DFT results

compound  space group  method  K_0 [GPa]
Hg6S5Te  C2  PET-OMat-S+D3(BJ) (machine-learned potential)  51